DD-r2SCANH with spin-orbit coupling gives Nb3TeBr3Cl4 (space group P3m1, #156) a calculated bandgap of 1.87 eV.